Relaxed structures from a DFT study of interstitial O near the interface of amorphous HfO2 on monolayer WSe2

They can include metastable forms and reference structures, such as a clean host or a free molecule. Learned potentials proposed many of the starting structures, and made any amorphous part.

A periodic cell (H8Hf50O105Se32W16), relaxed in r2SCAN+rVV10:
211
Lattice="13.1978 0 0 0 11.4296 0 0 0 20.1295" pbc="T T T"
Se 8.649 0.651 1.54
Se 6.961 3.504 1.526
Se 10.312 3.5 1.536
Se 8.631 6.397 1.518
Se 2 0.64 1.627
Se 5.3 0.677 1.601
Se 11.945 0.656 1.592
Se 0.375 3.502 1.581
Se 3.633 3.477 1.609
Se 2.006 6.376 1.597
Se 5.268 6.369 1.557
Se 11.943 6.366 1.553
Se 0.373 9.229 1.588
Se 10.298 9.242 1.561
Se 3.628 9.268 1.615
Se 6.986 9.256 1.561
W 5.326 2.585 3.246
W 8.642 2.566 3.185
W 11.92 2.562 3.248
W 0.355 5.411 3.244
W 3.643 5.402 3.241
W 6.976 5.424 3.17
W 10.279 5.415 3.19
W 5.312 8.298 3.205
W 8.635 8.292 3.206
W 11.92 8.262 3.235
W 10.281 11.139 3.237
W 6.995 11.157 3.222
W 1.998 2.545 3.282
W 2.014 8.277 3.267
W 0.365 11.119 3.287
W 3.665 11.142 3.288
Se 7.022 3.542 4.841
Se 5.329 6.375 4.829
Se 8.619 6.369 4.839
Se 5.365 0.688 4.924
Se 8.635 0.683 4.888
Se 11.905 0.663 4.929
Se 0.345 3.524 4.931
Se 3.656 3.509 4.92
Se 10.254 3.531 4.877
Se 1.996 6.36 4.908
Se 11.894 6.359 4.903
Se 0.354 9.2 4.931
Se 3.687 9.216 4.927
Se 6.978 9.235 4.872
Se 10.268 9.226 4.9
Se 2.012 0.643 4.959
H 5.876 6.696 7.06
O 5.506 3.433 7.237
H 2.874 5.646 7.189
H 8.537 7.061 7.344
H 0.418 0.35 7.441
O 0.207 10.83 7.513
O 0.971 2.034 7.715
O 3.605 6.076 7.654
O 10.919 2.558 7.776
O 6.19 6.323 7.897
O 8.45 7.75 8.018
Hf 5.992 1.727 8.081
O 2.872 9.329 8.144
O 4.067 0.947 8.221
O 7.991 1.351 8.439
O 13.083 4.956 8.518
O 1.089 7.581 8.462
Hf 12.688 3.055 8.576
Hf 5.041 4.705 8.695
O 11.994 8.581 8.834
Hf 0.715 9.596 8.895
Hf 2.437 1.881 9.027
O 3.194 3.793 9.034
O 6.052 11.136 8.954
O 10.703 6.372 9.051
Hf 3.022 7.462 9.104
Hf 4.107 10.454 9.246
Hf 9.918 2.056 9.333
Hf 10.072 8.249 9.337
O 5.042 8.5 9.351
Hf 12.779 6.638 9.537
Hf 6.885 7.485 9.502
O 8.754 3.761 9.62
O 5.825 2.909 9.687
O 9.902 11.302 9.729
O 2.177 11.361 9.702
O 8.172 9.22 9.888
Hf 7.825 11.242 9.895
O 11.917 1.368 9.99
O 0.891 2.899 10.203
O 6.524 5.495 10.189
O 4.091 5.971 10.209
O 11.27 3.625 10.33
O 1.666 6.188 10.531
Hf 9.912 5.192 10.626
O 2.272 8.93 10.57
O 13.128 10.422 10.633
O 8.841 7.047 10.751
O 3.24 2.201 11.045
Hf 7.286 3.328 11.04
Hf 2.421 4.311 10.959
O 8.279 1.458 11.09
O 13.166 7.929 11.21
O 10.562 9.04 11.215
Hf 11.346 11.206 11.183
O 11.576 6.035 11.416
O 4.183 10.721 11.362
O 6.431 7.836 11.594
Hf 12.616 2.722 11.707
O 7.006 10.511 11.687
Hf 1.749 10.714 11.684
Hf 5.247 6.063 11.896
Hf 1.752 7.593 12.131
Hf 8.479 8.801 12.088
O 0.167 0.655 12.189
O 8.864 4.315 12.15
O 10.951 1.468 12.348
O 6.214 1.927 12.329
Hf 4.308 1.296 12.411
O 0.917 4.22 12.355
O 3.77 4.67 12.402
O 3.866 7.764 12.407
O 6.347 4.454 12.534
Hf 5.285 9.35 12.593
Hf 11.736 7.633 12.66
O 9.29 10.644 12.937
O 2.62 0.374 13.141
Hf 7.579 0.538 13.137
O 1.487 9.366 13.156
O 11.811 3.76 13.33
O 0.204 1.549 13.355
O 9.774 8.073 13.514
O 0.467 7.034 13.602
O 5.464 11.284 13.617
O 7.154 8.96 13.717
O 12.019 9.467 13.721
O 8.547 2.239 13.84
O 3.716 2.441 14.044
Hf 7.839 4.218 13.962
Hf 10.559 2.403 14.12
Hf 0.061 5.028 14.141
O 7.983 6.23 14.11
O 5.233 6.297 14.078
O 11.45 6.21 14.176
Hf 4.254 4.362 14.441
Hf 1.891 1.565 14.629
O 2.664 5.627 14.571
O 4.807 8.986 14.612
Hf 10.304 9.973 14.727
O 10.665 0.568 14.957
O 0.815 3.225 14.966
O 7.57 0.064 15.129
O 6.205 3.88 15.09
O 9.602 4.274 15.144
Hf 6.629 7.545 15.075
Hf 0.394 9.33 15.142
Hf 9.757 6.497 15.165
Hf 3.513 7.298 15.277
O 1.269 11.209 15.508
Hf 5.569 10.764 15.576
O 2.204 8.679 15.83
O 10.199 8.321 15.975
O 11.486 2.635 16.058
O 13.096 5.188 16.16
O 11.981 10.166 16.185
O 5.201 7.127 16.43
O 7.933 6.896 16.453
O 2.346 2.045 16.575
O 4.183 4.017 16.573
O 6.62 9.398 16.619
O 5.994 1.167 16.717
O 13.131 7.874 16.667
O 9.559 10.701 16.831
O 8.071 2.892 16.889
O 3.98 11.077 16.855
Hf 11.406 0.609 16.951
Hf 8.195 0.805 16.999
Hf 0.184 3.268 16.976
Hf 6.137 3.393 17.084
O 10.152 5.859 17.126
O 2.953 6.546 17.081
Hf 10.065 3.732 17.216
Hf 1.905 0.116 17.484
O 0.054 1.192 17.572
Hf 12.355 6.205 17.835
Hf 10.616 9.046 17.823
O 9.933 1.663 17.857
Hf 1.706 7.977 17.851
O 6.452 5.138 18.049
Hf 3.184 3.118 18.152
O 11.857 4.147 18.16
Hf 4.72 6.437 18.228
Hf 8.145 6.426 18.316
O 1.381 3.747 18.448
O 1.382 9.908 18.367
Hf 5.021 0.52 18.48
O 7.29 0.033 18.597
O 8.798 8.449 18.615
Hf 6.955 9.41 18.585
O 5.191 2.6 18.713
O 11.438 10.737 18.726
O 11.339 7.592 18.838
O 3.083 1.118 18.87
O 8.984 4.572 18.92
O 0.764 6.6 18.883
O 6.43 7.469 18.936
O 3.614 8.031 18.966
H 12.312 10.642 19.13
O 3.587 4.98 19.186
H 4.087 8.874 19.197
O 5.179 10.099 19.213
H 2.668 5.305 19.278
H 8.438 3.986 19.46

A periodic cell (H8Hf50O105Se32W16), relaxed in r2SCAN+rVV10:
211
Lattice="13.1978 0 0 0 11.4296 0 0 0 20.1295" pbc="T T T"
Se 8.671 0.685 1.546
Se 6.985 3.534 1.534
Se 10.334 3.531 1.549
Se 8.655 6.427 1.53
Se 2.027 0.674 1.622
Se 5.325 0.706 1.603
Se 11.965 0.687 1.587
Se 0.397 3.535 1.583
Se 3.659 3.508 1.608
Se 2.029 6.408 1.597
Se 5.295 6.402 1.557
Se 11.967 6.397 1.563
Se 0.399 9.261 1.589
Se 3.656 9.302 1.611
Se 7.015 9.291 1.56
Se 10.322 9.273 1.564
W 5.347 2.616 3.25
W 8.663 2.597 3.198
W 0.379 5.443 3.249
W 3.666 5.433 3.239
W 10.305 5.447 3.201
W 6.998 5.454 3.177
W 5.338 8.335 3.204
W 8.659 8.325 3.212
W 11.947 8.296 3.24
W 7.019 11.187 3.228
W 10.306 11.171 3.24
W 2.022 2.576 3.28
W 11.945 2.589 3.253
W 2.04 8.313 3.268
W 0.388 11.153 3.282
W 3.688 11.174 3.29
Se 5.347 6.411 4.827
Se 8.642 6.4 4.844
Se 5.386 0.719 4.929
Se 8.66 0.712 4.895
Se 11.932 0.691 4.931
Se 3.675 3.543 4.918
Se 0.37 3.554 4.933
Se 7.038 3.574 4.853
Se 10.281 3.56 4.886
Se 2.021 6.395 4.907
Se 11.922 6.394 4.91
Se 0.382 9.239 4.936
Se 3.713 9.249 4.928
Se 7.001 9.267 4.877
Se 10.294 9.259 4.905
Se 2.033 0.676 4.959
H 5.831 6.642 7.042
H 2.822 5.663 7.185
O 5.454 3.417 7.25
H 8.467 7.063 7.284
H 0.371 0.373 7.5
O 0.953 2.077 7.728
O 3.546 6.069 7.681
O 0.145 10.869 7.663
O 11.003 2.411 7.781
O 6.145 6.284 7.888
O 8.384 7.737 7.973
Hf 5.959 1.703 8.075
O 2.822 9.373 8.164
O 4.017 0.946 8.258
O 7.956 1.327 8.435
O 13.08 5.066 8.367
Hf 12.69 3.196 8.533
O 1.054 7.652 8.5
Hf 5.003 4.684 8.717
O 11.945 8.627 8.875
O 6.019 11.114 8.924
O 10.676 6.389 8.991
Hf 0.679 9.641 9.042
Hf 2.391 1.874 9.057
O 3.169 3.783 9.111
Hf 2.996 7.496 9.1
Hf 9.928 1.972 9.314
Hf 10.006 8.252 9.279
O 5.002 8.501 9.324
Hf 4.069 10.461 9.271
Hf 12.742 6.68 9.51
Hf 6.833 7.454 9.475
O 8.763 3.692 9.57
O 9.847 11.147 9.635
O 5.81 2.881 9.69
O 2.097 11.387 9.79
O 8.103 9.167 9.87
Hf 7.795 11.199 9.872
O 0.815 2.936 10.163
O 11.301 3.599 10.21
O 6.492 5.449 10.187
O 4.078 6.024 10.204
O 11.69 1.295 10.356
Hf 9.915 5.145 10.527
O 1.625 6.198 10.553
O 2.245 9.005 10.591
O 8.798 6.995 10.688
O 13.063 10.515 10.836
Hf 7.299 3.287 11.014
Hf 2.373 4.334 10.984
O 8.384 1.416 11.074
O 3.165 2.135 11.098
O 13.106 7.968 11.178
O 10.513 8.924 11.201
O 11.598 5.941 11.335
O 4.239 10.739 11.344
Hf 11.175 10.988 11.262
O 6.387 7.816 11.572
O 7.003 10.483 11.667
Hf 12.684 2.618 11.751
Hf 1.68 10.913 11.824
Hf 5.225 6.049 11.89
O 8.83 4.355 12.072
Hf 1.718 7.686 12.114
Hf 8.423 8.713 12.061
O 6.258 1.867 12.254
Hf 4.35 1.263 12.398
O 0.872 4.133 12.37
O 3.74 4.686 12.388
O 3.82 7.775 12.442
O 6.303 4.399 12.533
O 0.738 1.219 12.586
Hf 11.704 7.507 12.619
Hf 5.262 9.351 12.6
O 11.203 1.114 12.849
O 9.28 10.61 12.837
Hf 7.602 0.497 13.122
O 1.357 9.415 13.173
O 2.9 0.15 13.33
O 11.696 3.583 13.262
O 11.748 11.246 13.337
O 0.476 6.822 13.452
O 9.759 8.032 13.469
O 5.556 11.28 13.613
O 7.134 8.926 13.687
O 8.539 2.256 13.761
Hf 7.853 4.251 13.908
O 12.04 9.065 13.911
O 3.68 2.45 13.976
Hf 13.158 4.944 14.106
O 11.391 6.09 14.137
O 7.998 6.245 14.094
O 5.257 6.304 14.058
Hf 10.462 2.445 14.39
Hf 4.327 4.323 14.416
Hf 1.851 1.526 14.454
O 2.75 5.531 14.649
O 4.804 8.984 14.63
Hf 10.379 10.031 14.623
O 0.583 3.041 14.829
O 6.283 3.885 15.094
Hf 6.636 7.549 15.091
O 7.625 11.399 15.119
O 9.588 4.24 15.162
Hf 9.747 6.544 15.178
Hf 0.369 9.403 15.189
Hf 3.522 7.246 15.273
O 10.123 0.648 15.387
O 1.241 11.27 15.469
Hf 5.602 10.75 15.566
O 2.118 8.577 15.79
O 10.117 8.424 15.927
O 13.146 5.164 16.126
O 11.907 10.354 16.069
O 11.472 2.607 16.164
O 7.948 6.846 16.447
O 5.211 7.094 16.426
O 2.264 2.119 16.469
O 4.252 3.959 16.523
O 6.672 9.37 16.599
O 6.041 1.17 16.652
O 12.965 8.008 16.781
O 3.996 11.097 16.824
Hf 8.298 0.793 16.943
O 8.142 2.865 16.902
Hf 0.238 3.224 16.922
Hf 6.205 3.394 17.091
O 10.214 5.861 17.093
O 2.972 6.565 17.11
Hf 11.366 0.58 17.232
Hf 10.097 3.75 17.34
Hf 1.939 0.192 17.427
O 9.563 10.671 17.416
O 0.068 1.209 17.637
Hf 10.726 8.959 17.805
Hf 12.389 6.171 17.872
Hf 1.729 8.007 17.852
O 9.967 1.744 18.073
Hf 3.219 3.143 18.083
O 6.447 5.147 18.076
O 11.916 4.144 18.192
Hf 8.143 6.448 18.338
Hf 4.75 6.49 18.257
O 1.373 9.963 18.273
Hf 5.08 0.526 18.433
O 1.425 3.801 18.373
O 7.256 0.103 18.559
O 8.855 8.367 18.63
Hf 7.095 9.476 18.551
O 5.226 2.6 18.686
O 11.785 10.525 18.735
O 3.104 1.168 18.801
O 0.807 6.635 18.883
O 6.458 7.529 18.915
O 11.297 7.456 18.902
O 3.621 8.109 18.946
H 12.739 10.364 18.873
O 8.998 4.608 18.969
H 4.143 8.945 19.145
O 3.637 4.979 19.162
H 2.714 5.295 19.247
O 5.255 10.095 19.157
H 8.467 4.022 19.526

A periodic cell (H8Hf50O105Se32W16), relaxed in r2SCAN+rVV10:
211
Lattice="13.1978 0 0 0 11.4296 0 0 0 20.1295" pbc="T T T"
Se 8.657 0.678 1.544
Se 6.971 3.528 1.528
Se 10.319 3.526 1.546
Se 8.641 6.422 1.529
Se 2.01 0.668 1.619
Se 5.31 0.699 1.598
Se 11.949 0.682 1.587
Se 0.381 3.529 1.582
Se 3.643 3.503 1.602
Se 2.011 6.403 1.593
Se 5.279 6.398 1.553
Se 11.953 6.392 1.564
Se 0.382 9.255 1.589
Se 3.64 9.295 1.605
Se 7.002 9.284 1.558
Se 10.307 9.267 1.564
W 5.332 2.61 3.244
W 8.647 2.592 3.193
W 0.365 5.437 3.249
W 3.65 5.428 3.234
W 6.982 5.448 3.173
W 10.29 5.44 3.2
W 5.322 8.329 3.201
W 8.645 8.319 3.211
W 11.931 8.291 3.241
W 7.004 11.181 3.225
W 10.29 11.165 3.24
W 2.007 2.571 3.277
W 11.929 2.584 3.252
W 2.025 8.306 3.266
W 0.373 11.147 3.281
W 3.672 11.168 3.285
Se 7.022 3.567 4.847
Se 5.331 6.405 4.822
Se 8.626 6.392 4.84
Se 5.37 0.713 4.925
Se 8.643 0.707 4.892
Se 11.917 0.686 4.931
Se 0.355 3.547 4.931
Se 3.662 3.538 4.914
Se 10.264 3.554 4.884
Se 2.009 6.389 4.905
Se 11.907 6.387 4.91
Se 0.368 9.234 4.936
Se 3.697 9.244 4.925
Se 6.985 9.261 4.874
Se 10.278 9.253 4.906
Se 2.02 0.67 4.957
H 5.807 6.649 7.035
H 2.806 5.681 7.214
O 5.458 3.413 7.254
H 8.471 7.036 7.258
H 0.377 0.384 7.514
O 0.967 2.099 7.737
O 3.538 6.082 7.701
O 0.145 10.884 7.691
O 11.023 2.476 7.785
O 6.133 6.289 7.874
O 8.392 7.713 7.945
Hf 5.97 1.702 8.076
O 2.826 9.383 8.184
O 4.031 0.947 8.267
O 7.98 1.324 8.421
O 13.136 5.105 8.391
Hf 12.718 3.241 8.539
O 1.06 7.68 8.533
Hf 5.011 4.685 8.717
O 11.948 8.646 8.885
O 6.035 11.114 8.928
O 10.702 6.391 9.005
Hf 2.406 1.887 9.062
O 3.184 3.789 9.115
Hf 3.005 7.507 9.125
Hf 0.682 9.66 9.073
Hf 10.007 8.249 9.248
Hf 9.928 1.998 9.291
O 5.002 8.498 9.338
Hf 4.079 10.468 9.285
Hf 12.748 6.708 9.543
Hf 6.844 7.446 9.459
O 8.797 3.712 9.583
O 9.875 11.119 9.608
O 5.832 2.871 9.694
O 8.098 9.157 9.83
O 2.099 11.403 9.796
Hf 7.813 11.187 9.854
O 0.843 2.948 10.173
O 11.366 3.662 10.23
O 6.498 5.438 10.167
O 4.081 6.003 10.224
O 11.622 1.328 10.363
Hf 9.943 5.167 10.57
O 1.649 6.244 10.586
O 8.774 6.982 10.644
O 2.257 9.051 10.614
O 13.037 10.565 10.879
Hf 7.322 3.301 11.012
Hf 2.401 4.368 10.985
O 8.401 1.404 11.053
O 3.196 2.122 11.102
O 13.113 8.009 11.19
O 10.478 8.924 11.172
Hf 11.121 10.979 11.235
O 4.308 10.754 11.344
O 11.593 6.01 11.38
O 6.403 7.805 11.567
O 7.101 10.471 11.685
Hf 12.689 2.682 11.751
Hf 1.677 10.979 11.826
Hf 5.251 6.032 11.9
Hf 8.457 8.66 12.046
O 8.872 4.333 12.093
Hf 1.719 7.742 12.129
O 6.303 1.885 12.295
Hf 4.38 1.273 12.416
O 0.894 4.208 12.362
O 3.778 4.655 12.393
O 6.364 4.417 12.518
O 3.823 7.793 12.452
O 0.768 1.27 12.591
Hf 5.292 9.346 12.598
O 11.293 1.135 12.684
Hf 11.716 7.57 12.677
O 9.441 10.656 12.876
Hf 7.638 0.495 13.117
O 1.318 9.486 13.166
O 2.923 0.158 13.331
O 11.793 3.614 13.338
O 9.73 7.832 13.364
O 0.473 6.971 13.536
O 5.598 11.274 13.609
O 7.169 8.892 13.684
O 8.64 2.201 13.752
O 11.901 9.346 13.78
Hf 7.895 4.176 13.934
O 11.726 0.594 13.988
O 3.685 2.448 13.994
Hf 0.051 5.006 14.148
O 5.239 6.286 14.061
O 11.464 6.133 14.203
O 7.97 6.164 14.15
Hf 10.576 2.37 14.384
Hf 4.301 4.328 14.437
Hf 1.851 1.524 14.464
O 2.699 5.554 14.611
O 4.816 8.986 14.621
Hf 10.303 10.246 14.788
O 0.67 3.106 14.859
O 6.267 3.827 15.064
Hf 6.643 7.524 15.092
Hf 0.302 9.444 15.119
O 7.687 11.339 15.108
O 9.633 4.21 15.171
Hf 9.755 6.539 15.155
Hf 3.496 7.267 15.249
O 1.246 11.259 15.478
O 9.968 0.763 15.647
Hf 5.627 10.736 15.566
O 2.043 8.569 15.744
O 10.085 8.49 15.854
O 11.906 10.474 16.067
O 11.52 2.6 16.216
O 13.196 5.192 16.172
O 5.195 7.106 16.407
O 2.273 2.106 16.494
O 4.236 3.976 16.526
O 7.967 6.867 16.454
O 6.087 1.144 16.644
O 6.682 9.367 16.611
O 12.86 8.087 16.776
O 4.016 11.094 16.816
O 8.137 2.887 16.922
Hf 0.259 3.233 16.941
Hf 8.291 0.82 16.978
Hf 6.199 3.406 17.082
O 10.247 5.886 17.076
O 2.957 6.586 17.08
Hf 10.11 3.76 17.323
Hf 1.933 0.189 17.443
Hf 11.354 0.618 17.372
O 9.573 10.654 17.484
O 0.089 1.212 17.7
Hf 1.703 8.03 17.815
Hf 10.749 8.934 17.784
Hf 12.366 6.167 17.886
Hf 3.226 3.129 18.1
O 6.432 5.156 18.051
O 9.962 1.801 18.174
O 11.922 4.162 18.212
Hf 4.733 6.508 18.239
Hf 8.129 6.453 18.342
O 1.379 9.965 18.305
Hf 5.09 0.504 18.431
O 1.437 3.781 18.415
O 7.256 0.093 18.607
O 8.86 8.348 18.63
Hf 7.113 9.474 18.562
O 5.236 2.59 18.666
O 3.12 1.149 18.812
O 11.806 10.48 18.758
O 0.802 6.663 18.858
O 6.447 7.529 18.916
O 11.294 7.463 18.93
O 3.596 8.122 18.915
H 12.764 10.315 18.883
O 9.011 4.632 18.954
O 3.641 4.99 19.148
H 4.124 8.954 19.122
H 2.715 5.294 19.241
O 5.251 10.078 19.153
H 8.505 4.024 19.511

A periodic cell (H8Hf50O105Se32W16, charge -1, net moment 1 μB), relaxed in r2SCAN+rVV10:
211
Lattice="13.1978 0 0 0 11.4296 0 0 0 20.1295" pbc="T T T"
Se 8.68 0.682 1.536
Se 7 3.531 1.534
Se 10.346 3.531 1.542
Se 8.663 6.424 1.537
Se 11.976 6.393 1.546
Se 2.047 0.673 1.601
Se 5.346 0.7 1.607
Se 11.977 0.677 1.573
Se 0.412 3.532 1.561
Se 3.686 3.508 1.588
Se 2.057 6.408 1.567
Se 5.321 6.4 1.558
Se 0.409 9.26 1.57
Se 3.683 9.294 1.587
Se 7.035 9.281 1.554
Se 10.331 9.269 1.562
W 5.364 2.623 3.25
W 8.68 2.591 3.196
W 11.964 2.578 3.239
W 3.678 5.419 3.228
W 7.016 5.444 3.186
W 0.415 5.451 3.224
W 10.311 5.451 3.196
W 2.047 8.31 3.247
W 5.361 8.343 3.198
W 8.675 8.318 3.219
W 11.965 8.285 3.228
W 7.038 11.173 3.227
W 10.311 11.176 3.234
W 2.035 2.578 3.26
W 0.417 11.156 3.269
W 3.698 11.159 3.275
Se 5.355 6.408 4.819
Se 2.051 0.68 4.949
Se 5.393 0.709 4.915
Se 8.675 0.709 4.896
Se 11.953 0.687 4.922
Se 3.689 3.539 4.916
Se 0.391 3.557 4.91
Se 7.051 3.565 4.865
Se 10.303 3.558 4.877
Se 2.042 6.398 4.897
Se 8.659 6.395 4.856
Se 11.948 6.385 4.895
Se 0.4 9.238 4.922
Se 3.72 9.242 4.918
Se 7.017 9.263 4.886
Se 10.318 9.258 4.898
H 5.839 6.588 7.03
O 5.433 3.466 7.252
H 2.743 5.572 7.372
H 8.358 7.017 7.369
H 0.358 0.315 7.532
O 0.089 10.816 7.644
O 0.924 2.091 7.711
O 10.893 2.511 7.729
O 3.516 6.057 7.689
O 6.171 6.239 7.869
O 8.276 7.758 7.983
Hf 5.915 1.741 8.093
O 2.748 9.414 8.147
O 3.953 0.993 8.198
O 7.915 1.325 8.369
O 13.004 4.996 8.447
O 1.017 7.612 8.531
Hf 12.615 3.1 8.571
Hf 5.007 4.705 8.771
O 11.875 8.609 8.84
O 10.572 6.39 8.924
O 5.933 11.236 9.025
Hf 2.364 1.929 9.065
Hf 3.015 7.555 9.084
Hf 0.629 9.606 9.065
O 3.159 3.869 9.181
O 5.01 8.692 9.18
Hf 9.838 2.016 9.276
Hf 9.914 8.258 9.28
Hf 3.985 10.534 9.283
O 8.693 3.72 9.544
Hf 12.618 6.68 9.459
Hf 6.67 7.492 9.486
O 9.808 11.207 9.617
O 2.039 0.008 9.748
O 5.756 2.873 9.702
O 8.034 9.207 9.845
Hf 7.74 11.237 9.883
O 11.769 1.328 10.065
O 4.479 6.415 10.052
O 0.781 2.923 10.175
O 6.561 5.341 10.236
O 11.198 3.613 10.27
Hf 9.808 5.179 10.518
O 1.944 6.222 10.58
O 2.243 9.03 10.564
O 8.769 7.044 10.701
O 13.039 10.502 10.847
O 8.332 1.457 11.025
Hf 7.233 3.335 11.05
O 3.135 2.131 11.105
Hf 2.287 4.266 11.07
O 13.15 7.892 11.108
O 10.48 8.987 11.159
Hf 11.162 11.099 11.169
O 11.49 6.052 11.289
O 4.107 10.749 11.391
O 6.377 7.877 11.557
Hf 12.534 2.652 11.707
O 7.002 10.523 11.692
Hf 1.703 10.97 11.807
Hf 5.29 6.063 11.92
Hf 8.413 8.768 12.047
O 8.81 4.343 12.07
Hf 1.756 7.703 12.102
O 6.242 1.893 12.312
O 0.744 4.261 12.326
O 3.785 4.754 12.266
O 0.649 1.24 12.462
O 11.145 1.207 12.511
Hf 4.279 1.325 12.527
O 3.821 7.819 12.451
O 6.311 4.407 12.619
Hf 11.699 7.599 12.592
Hf 5.235 9.386 12.618
O 9.328 10.648 12.845
Hf 7.606 0.544 13.144
O 1.365 9.457 13.124
O 2.739 0.275 13.41
O 11.758 3.613 13.37
O 0.432 7.027 13.533
O 9.755 8.072 13.467
O 5.486 11.292 13.615
O 7.151 8.944 13.683
O 11.97 9.426 13.667
O 8.687 2.198 13.785
O 3.713 2.556 13.951
Hf 7.965 4.162 13.962
O 5.297 6.355 14.021
Hf 13.174 5.027 14.136
O 8.027 6.208 14.094
O 11.39 6.172 14.088
Hf 10.756 2.123 14.287
Hf 4.38 4.323 14.403
Hf 1.302 1.367 14.501
O 2.777 5.577 14.546
O 4.804 8.995 14.625
Hf 10.287 9.909 14.648
O 12.52 1.011 14.855
O 0.805 3.299 14.892
O 6.35 3.876 15.117
Hf 6.673 7.541 15.074
Hf 0.35 9.287 15.116
O 7.561 11.423 15.109
Hf 9.747 6.46 15.203
Hf 3.554 7.248 15.247
O 9.574 4.297 15.261
O 10.031 0.47 15.432
Hf 5.578 10.761 15.572
O 1.278 11.017 15.623
O 2.135 8.545 15.739
O 10.075 8.354 15.946
O 11.796 10.139 16.123
O 11.484 2.732 16.173
O 13.07 5.24 16.159
O 5.248 7.035 16.389
O 2.229 2.023 16.475
O 4.267 3.952 16.487
O 7.954 6.844 16.452
O 6.631 9.35 16.56
O 6.022 1.183 16.656
O 13.062 7.939 16.713
Hf 11.628 0.622 16.93
Hf 0.256 3.297 16.931
O 4.025 11.037 16.904
Hf 8.346 0.771 16.95
O 8.154 2.867 17.04
Hf 6.214 3.369 17.101
O 3.004 6.566 17.097
O 10.204 5.884 17.182
Hf 10.104 3.728 17.315
Hf 2 0.133 17.477
O 9.102 10.377 17.505
O 0.146 1.264 17.703
Hf 1.744 8.007 17.82
Hf 10.636 9.008 17.826
O 10.08 1.57 17.884
Hf 12.383 6.203 17.9
Hf 3.227 3.091 18.011
O 6.455 5.118 18.113
O 11.926 4.181 18.245
Hf 4.786 6.495 18.232
Hf 8.147 6.399 18.33
O 1.479 3.854 18.353
Hf 7.254 9.511 18.448
O 1.407 9.927 18.385
Hf 5.131 0.51 18.46
O 7.247 0.2 18.609
O 11.661 10.64 18.645
O 5.22 2.604 18.7
O 8.892 8.241 18.796
H 12.591 10.419 18.846
O 3.139 1.158 18.852
O 0.828 6.658 18.901
O 6.489 7.55 18.865
O 11.405 7.601 18.919
O 3.677 8.117 18.936
O 9.012 4.574 19.033
O 3.683 4.957 19.14
H 4.236 8.936 19.111
H 2.752 5.259 19.159
O 5.387 10.088 19.197
H 8.384 3.968 19.447
